Computed values

DFT (r2SCAN) run on Ca₆Mg₂P (space group Fm3̄m, no. 225) finished: formation energy = -0.34 eV/atom